- monoclinic Zr2TiRuN4 (space group P2_1/m, #11): DFT-PBEsol heat of formation -1.33 eV/atom